[PBEsol ΔSCF on r²SCAN+rVV10 geometries] bare Mo(110), surface Mo atom (bonded to 10 Mo, and to O and Cu of the adsorbate; 0.1 Å above the adsorbate-free surface's top heavy atom) beside the adsorbed product of the step Cu(acac)2 → Cu(acac)* + acac*, coverage 0.89 per nm² (remark: its lab check passed, but had no case like this; the product may have lower forms): binding energy Eb of the molybdenum 3d5/2 level with respect to the Fermi energy after calibration to one experimental line = 227.95 eV, binding energy offset of the molybdenum 3d5/2 photoemission peak from the substrate's own peak = 0.06 eV